First-principles data

| Compound | Space group | Case | Functional | Remark | C_Q(¹⁴N) [MHz] | Voronoi spin population of the atom [electrons] |
|---|---|---|---|---|---|---|
| 2H-AlN | - | complex formed by H at an interstitial site and a Mg-for-Al substitution, charge -1, spin 1/2, about Cs symmetry, nucleus: N with 3 Al at 1.84 to 1.87 Å, 1 Mg at 2.04 Å and 1 H at 2.07 Å, 2.07 Å from the atom with the most spin, mean of 2 alike | r2SCAN on HSE06 geometries | this charge is never the stable one | -0.70 | 0.096 |
| β-Si3N4 | - | complex formed by a Hf-for-Si substitution and a B-for-Si substitution, charge 0, spin 1/2, about Cs symmetry, nucleus: N with 1 B at 1.56 Å and 2 Si at 1.73 to 1.74 Å, 2.5 Å from the atom with the most spin, mean of 2 alike | r2SCAN on HSE06 geometries | - | -2.31 | 0.053 |
| BN | F-43m | Mn-for-B substitution, charge 0, spin 2, about D2d symmetry, nucleus: N with 4 B at 1.54 to 1.57 Å, 3.99 Å from the atom with the most spin, mean of 4 alike | r2SCAN on HSE06 geometries | the ground state is unsure | -0.46 | 0.010 |